GeH3BCl5PSi [P2_1/m, No. 11], at a pressure of 1 GPa
functional: r2SCAN-L
theoretical lowest direct bandgap: 3.001 eV

Sn5C [Fmmm]
functional: PET-OMAD-S (machine-learned potential)
average volume per atom: 29.7 Å³/atom